Calculated properties

Formula & Space group & Theory & Result \\
\hline
InAs$_3$O$_9$ & P6$_3$/m & r²SCAN & mean atomic volume 17.3 Å^3/atom \\
GaCuSi$_2$As$_4$ & I$\bar{4}$2m & r²SCAN & bulk elastic modulus 80 GPa \\
BaSi6ON8 & Imm2 & HSE06 & calculated lowest direct bandgap 5.72 eV; calculated band gap including spin-orbit coupling 5.62 eV \\
CuCa$_2$Si$_3$(0001) slab & P6/mmm & r²SCAN & surface energy γ 1.21 J/m2 \\
Mo$_4$O$_7$ & P$\bar{1}$ & r²SCAN & ΔE$_f$ -2.01 eV/atom \\
Mo$_4$P$_5$ & I4$_1$md & r²SCAN & magnetic moment per atom 0.00 μB/atom \\
NbBa$_3$K$_3$O$_7$ & R3 & HSE06 & magnetic moment per atom 0.00 μB/atom \\
RhRu$_7$Ge$_{12}$ & P2$_1$2$_1$2 & r²SCAN & theoretical density 9.16 g/cm3; energy above the convex hull of competing phases 25 meV per atom; atomization energy per atom 5.12 eV/atom; DOS(E$_F$) 0.38 per eV per atom \\